When lithium aluminum disulfide [R3m, #160] is calculated with r2SCAN0, the average volume per atom is 17 A^3/atom. When indium incorporated on the calcium sublattice (11-fold site) in Ca3SiO [Imma, #74] (site fraction 1/18) is calculated with DFT-PBEsol (remark: doubtful), the ΔE_sub is 2.1 eV. We ran DFT-r2SCAN on MgNiIn(0 1 0) surface [Pnma, #62] (8.6 Å slab) and found that its electronic DOS in a window of about ±0.2 eV centered on the Fermi energy is 0.516 states/eV per atom. We ran HSE03 on a neutral Te vacancy (site 3 of 3) in NbW3Se5Te3 [Cm] (24-atom cell) and found that its electronic DOS in a window of about ±0.4 eV centered on the Fermi energy is 0.312 states/eV per atom.